HSE06 on r²SCAN geometries gives an O atom (bonded to 1 Ga and 3 Zn; 2.87 Å from the defect) at an O vacancy (charge 0; the missing O was bonded to 3 In and 1 Ga; nearest metals Ga at 1.4 Å, In at 1.9 Å, In at 2.2 Å, In at 2.6 Å and Ga at 3.4 Å) in amorphous InGaZnO4 (remark: such values missed their lab check; a learned potential made the glass) a NQCC C_Q for ¹⁷O of -3.54 MHz.